DFT results

We ran DFT (r2SCAN) on Ca4Sr2TeSe5 in C2 (remark: without LO-TO splitting) and found that its highest Γ-point phonon frequency is 228 cm^-1.
When RaLi2SiS4 in I-42m is calculated with r2SCAN+D3(BJ) (remark: without LO-TO splitting), the highest Γ-point phonon frequency is 512 cm^-1.
We ran PET-MAD-S 1.6 (machine-learned potential) on HgLiRbF6 in P312 (with the lattice vectors of KLiHgF6) (remark: without LO-TO splitting) and found that its highest Γ-point phonon frequency is 482 cm^-1.
When WV4Ti in F-43m is calculated with DFT-PBEsol (remark: without LO-TO splitting), the highest Γ-point phonon frequency is 401 cm^-1.